SCAN gives B₄Hf₅Nb [P4/m, tetragonal] (remark: doubtful: it includes the strain energy of another functional's geometry) a mixing energy relative to Nb₃B₂ and Hf₃B₂ in the P4/mbm structure of -14.61 meV atom⁻¹.